Simulation summary

(01-12) face of α-AlF3 after addition of one AlF3 formula unit, reaction Al* + 3 F* + Hacnac(g) → AlF2(acnac)(g) + HF(g) (acnac = 4-iminopent-2-en-2-olate) at the added Al atom (originally bonded to 5 F), 1.92 nm² surface cell
functional: HSE06-D3(BJ)//r2SCAN+rVV10
remark: r2SCAN+rVV10 missed its lab check on which materials etch
overall reaction energy per atom removed: 2.10 eV

fluorine-terminated m-HfO2(-111) with a F surface density of 18.3 nm⁻², reaction Hf* + 4 F* + 3 Hhfac(g) → Hf vacancy + HfF(hfac)3(g) + 3 HF(g) at a top Hf atom (originally bonded to 6 F; already out on the surface, 6.3 Å from its lattice site), 1.31 nm² cell of a rebuilt version of the surface
functional: ωB97M-V//r2SCAN+rVV10
remark: r2SCAN+rVV10 missed its lab check on which materials etch; the surface has many rebuilt forms, and lower ones may exist; the surface is metastable, as it has a lower form
overall reaction energy per atom removed: 1.83 eV

(10-10) facet of LaCl3, reaction La* + 3 Cl* + 2 CH3SH(g) → La vacancy + LaCl(SCH3)2(g) + 2 HCl(g) at a top La atom (originally bonded to 8 Cl), 1.96 nm² surface cell
functional: RPBE//r2SCAN+rVV10
remark: r2SCAN+rVV10 missed its lab check on which materials etch
overall reaction energy per atom removed: 3.99 eV

HfF4(100) with one added HfF4 unit, reaction Hf* + 4 F* + 2 SiI4(g) → HfF2I2(g) + 2 SiFI3(g) at the added Hf atom (originally bonded to 6 F), 1.52 nm² surface cell
functional: r2SCAN+rVV10
remark: this method missed its lab check on which materials etch
overall reaction energy per atom removed: 1.61 eV

amorphous ZrF4, reaction Zr* + 4 F* + 4 SiH4(g) → Zr vacancy + ZrH4(g) + 4 SiH3F(g) at a top Zr atom (originally bonded to 6 F), 1.39 nm² cell
functional: ωB97M-V//r2SCAN+rVV10
remark: r2SCAN+rVV10 missed its lab check on which materials etch; one site of one small amorphous model
overall reaction energy per atom removed: 7.74 eV